Calculated properties

Formula  Space group  Case  Method  Calculated band gap [eV]  expt.
orthorhombic Pt2GeSi  Pmma  (100) surface plane, thickness t = 7.4 Å  optB88-vdW  0.00  -
hexagonal Y2O3  P-3m1  -  HSE06@PBE  5.91  Y2O3 (Ia-3): band gap = 5.6 eV (approximate value)